[r²SCAN] CaGeF6 (space group R-3): mean electronic relative permittivity = 1.971, long-wavelength refractive index (mean over directions) = 1.404, birefringence (extraordinary less ordinary index) = 0.007
[r2SCAN+rVV10] InPtF6 (space group C2/m): lattice constant a = 5.311 Å, lattice constant b = 8.138 Å, lattice constant c = 5.284 Å, density = 6.370 g/cm³, mean distance to the nearest neighbour = 1.997 Å, β of the conventional cell = 104.6 °
[PBEsol+D3] Zn3MgTe4 (space group P-43m) (remark: doubtful: it includes the strain energy of another functional's geometry): energy of mixing from ZnTe and MgTe in the F-43m structure = 17.80 meV/atom
[GGA-PBEsol] RbZnP (space group P63/mmc): hole mass (harmonic mean over directions) = 0.178 m_e, shear modulus (Hill average) = 27.55 GPa, Young's modulus (Hill average) = 67.12 GPa, elastic constant C11 = 111.5 GPa, elastic constant C12 = 31.43 GPa
[HSE] Sn2Zr6O (space group Fm-3m): density of states within about 0.2 eV of the Fermi level = 0.893 states/eV per atom
[GGA-PBEsol] WYN3 (space group Pm), +2.4% (001) biaxial strain, out-of-plane dimension fixed: calculated band gap = 0.9 eV
[GGA-PBEsol] LiBa2CuP2 (space group P-6m2): elastic constant C33 = 89.21 GPa, elastic constant C44 = 35.77 GPa, Poisson's ratio (Hill average) = 0.228, longitudinal speed of sound in a polycrystal = 4.573 km/s, transverse speed of sound in a polycrystal = 2.715 km/s, elastic Debye temperature = 312.9 K
[PET-MAD-S 1.6 (machine-learned potential)] GaIn4N5 (space group Immm): lowest optical phonon at the zone centre (negative if imaginary) = -182.5 cm⁻¹